DFT results

[LAK with a full core hole on r2SCAN geometries] amorphous InGaZnO4 of low density (4.75 g/cm³), random O atom, defect-free (remark: such values missed their lab check; a learned potential made the glass): O K-edge XAS onset energy averaged over 32 sites (at a cross section of 0.25 Mb, broadened by 1 eV, aligned to the experimental ZnO peak) = 531.76 eV, photon energy at which the O K-edge absorption cross-section rises to 0.25 Mb (lowest of 32 sites, 1 eV broadening, calibrated on the experimental ZnO peak) = 531.04 eV, maximum O K-edge absorption onset over 32 sites (cross-section threshold 0.25 Mb, 1 eV broadening, calibrated to the measured ZnO peak) = 532.65 eV, spread (1 s.d.) of the X-ray absorption onset at the oxygen K edge among 32 sites = 0.47 eV, photon energy at which the O K-edge cross-section first reaches 0.25 Mb, averaged over the 4 sites bonded to 2 Ga and 1 Zn (1 eV broadening, calibrated to the measured ZnO peak) = 532.40 eV, photon energy at which the O K-edge cross-section first reaches 0.25 Mb, averaged over the 5 sites bonded to 2 In and 1 Ga (1 eV broadening, calibrated to the measured ZnO peak) = 531.53 eV